At the GGA-PBEsol level, a (110)-oriented surface of Ni1 Ti1 Zr2 in P4mm (4.4 Å thick film) shows a work function φ of 3.95 eV. According to HSE, a (001) slab of Au2 Cu3 (~15 Å thick) has a work function φ of 4.75 eV. At the GGA-PBEsol level, a (11-20)-oriented surface of C2 Se1 Sn1 V4 in P-6m2 (7.7 Å thick film) shows a work function φ of 4.27 eV. According to MS-B86bl, the (11-20) surface of Mo2CSi in P-6m2 (7.4 Å film) has a work function φ of 4.01 eV. According to MS-PBEl, a (11-20) film of ZrTa2WC4 (about 8 Å thick) has a work function φ of 3.67 eV. According to r²SCAN, a (010)-oriented surface of Au2 Cu1 in Pnma (6.0 Å thick film) has a work function φ of 4.99 eV. According to GGA-PBEsol, a (100)-oriented surface of Ge1 Nb1 Ti1 in I4/mmm (11.2 Å thick film) has a work function φ of 4.07 eV. According to GGA-PBEsol, the (100) surface of SrPd2InSi in P4/nmm (4.3 Å film) has a work function φ of 3.40 eV. According to r²SCAN, a (10-10)-oriented surface of Al2 Fe3 Ge1 in P63/mmc (12.6 Å thick film) has a work function φ of 4.45 eV. At the HSE level, a (010)-oriented surface of N1 Sc1 Ti1 in Pnma (9.4 Å thick film) shows a work function φ of 3.01 eV. At the GGA-PBEsol level, the (110) surface of IrRhZnGa in F-43m (8.5 Å film) shows a work function φ of 4.92 eV. At the GGA-PBEsol level, a (110)-oriented surface of Ca1 In1 Pd1 Pt1 in F-43m (9.4 Å thick film) (remark: doubtful) shows a work function φ of 3.20 eV. According to GGA-PBEsol, a (001)-oriented surface of Pt5 Rh2 in C2/m (18.2 Å thick film) has a work function φ of 5.36 eV. Measurements on GaSb (zincblende, F-43m) find a work function of 4.76 eV. According to r2SCAN+SOC, the (0001) surface of GaSb in R-3m (14.2 Å film) has a work function φ of 5.00 eV. At the r²SCAN level, a nanosheet of Pt1 Se6 Ta2 shows a work function φ of 5.10 eV. According to r2SCAN+SOC, a (110)-oriented surface of In1 La2 Zn1 in P4/mmm (8.0 Å thick film) has a work function φ of 3.20 eV. At the GGA-PBEsol level, a (100)-oriented surface of As1 Ta1 Te1 in Immm (5.4 Å thick film) shows a work function φ of 4.52 eV. At the r²SCAN level, the (110) surface of FeCo2Ni2 in I4mm (7.0 Å film) shows a work function φ of 4.53 eV. According to HSE, a (110)-oriented surface of Ag3 Cu7 in P4/mmm (4.0 Å thick film) has a work function φ of 4.41 eV. According to GGA-PBEsol, a (10-10)-oriented surface of Al1 Ga2 Rh4 Y1 in R-3m (3.7 Å thick film) has a work function φ of 4.07 eV. According to r2SCAN+SOC, the (001) surface of BaIrIn2 in Cmcm (16.1 Å film) has a work function φ of 3.62 eV. According to r²SCAN, the (10-10) surface of HfTaGaC in P-3m1 (13.7 Å film) has a work function φ of 4.04 eV. At the r²SCAN level, a (100)-oriented surface of Mo1 Ti4 in I4/m (10.7 Å thick film) shows a work function φ of 3.75 eV. According to r²SCAN, the (10-10) surface of LaPt2PdSi2 in P-3m1 (10.9 Å film) has a work function φ of 4.52 eV. At the DFT-LDA level, a (100) slab of Al2 Ga2 Mn3 (thickness ≈ 8 Å, indices referred to the ordered cell, In substituted for the outermost Al) shows a work function φ of 4.66 eV. At the HSE level, a (010)-oriented surface of C1 N1 Ta4 in C2/m (9.3 Å thick film) shows a work function φ of 3.58 eV. According to GGA-PBEsol, a (110)-oriented surface of Al1 Mo1 Ti1 W1 in F-43m (6.6 Å thick film) has a work function φ of 4.58 eV. At the HSE level, a (110)-oriented surface of ordered Mg0.8Zn0.2In in P4/mmm (4.5 Å thick film) (remark: doubtful) shows a work function φ of 3.95 eV. According to GGA-PBEsol, a (11-20)-oriented surface of Ga1 Ge1 Y1 in P3m1 (10.3 Å thick film) has a work function φ of 4.11 eV. According to HSEsol+SOC, a Sb substitutional on Se in a sheet of Nb1 S3 Se1 W1 (site fraction 1/6) (remark: doubtful) has a work function φ of 6.06 eV. At the HLE17 level, the (010) surface of Al2B3As3Sb2 in Imm2 (7.5 Å film) (remark: doubtful: the cells may differ in a second way, such as a distortion that only some of them made, so their differences needn't come from the stated change) shows a work function φ of 5.28 eV. According to HSE, a (110)-oriented surface of Fe5 Ni1 Pd3 Pt1 in P4mm (7.5 Å thick film) has a work function φ of 4.43 eV.